First-principles data

Within r2SCAN meta-GGA, CoBe3 [P4/mmm] is found to have a net spin moment of 0.00 Bohr magnetons per atom.

Al15Sn8WO32 [P1, triclinic] was studied in r2SCAN meta-GGA, where its net spin moment equals 0.05 Bohr magnetons per atom.

Sr3InP3 [Pnma, orthorhombic] was studied in r2SCAN meta-GGA, where its net spin moment equals 0.00 Bohr magnetons per atom.

MnFe [Pmma, orthorhombic] was studied in r2SCAN meta-GGA, where its net spin moment equals 0.00 Bohr magnetons per atom.

Within r2SCAN meta-GGA, Mg36Ir17Au [P4/mmm, tetragonal] is found to have a net spin moment of 0.00 Bohr magnetons per atom.

LuBiO2 [R-3m, rhombohedral] was studied in r2SCAN meta-GGA, where its net spin moment equals 0.00 Bohr magnetons per atom.

Within r2SCAN+rVV10, half-Heusler ZrNiSn [F-43m, cubic] is found to have a net spin moment of 0.00 Bohr magnetons per atom.

Within r2SCAN+rVV10, Ag2Pt3IrSe8 [R-3m, rhombohedral] is found to have a net spin moment of 0.00 Bohr magnetons per atom.

pyrochlore La2Hf2O7 [Fd-3m] was studied in PBE0, where its net spin moment equals 0.00 Bohr magnetons per atom.

Zr3TlS [Cmcm] was studied in r2SCAN meta-GGA, where its net spin moment equals 0.00 Bohr magnetons per atom.

Hf3AlO [Cmcm, orthorhombic] was studied in r2SCAN+rVV10, where its net spin moment equals 0.00 Bohr magnetons per atom.

Within r2SCAN meta-GGA, CaNiIn2 [Cmcm, orthorhombic] is found to have a net spin moment of 0.00 Bohr magnetons per atom.

Sr4PtO6 [R-3c, rhombohedral] was studied in r2SCAN+rVV10, where its net spin moment equals 0.00 Bohr magnetons per atom.

Within r2SCAN meta-GGA, β-Ga2O3 [C2/m, monoclinic] is found to have a net spin moment of 0.00 Bohr magnetons per atom.

Ti2Mo2C3 [C2/m, monoclinic] was studied in r2SCAN meta-GGA, where its net spin moment equals 0.00 Bohr magnetons per atom.

ScHf4TaGe4 [P4/m, tetragonal] was studied in r2SCAN meta-GGA, where its net spin moment equals 0.07 Bohr magnetons per atom.